First-principles data

formula, system, theory, remark, oxygen-17 quadrupolar coupling C_Q [MHz]
InGaZnO4 with an amorphous structure, "O atom (bonded to 1 Ga and 2 Zn; 3.62 Å from the defect) at interstitial H (charge -1; as a hydroxyl; nearest metals In at 2.6 Å, Zn at 2.6 Å, Ga at 2.7 Å, Ga at 2.8 Å and In at 3.0 Å)", LAK on r2SCAN geometries, "such values missed their lab check; a learned potential made the glass; metals trap two of the electrons, and in HSE06 such forms are almost never as stable as charge +1; includes a lasting rearrangement of the glass; the sign means little, as η is near 1", -3.04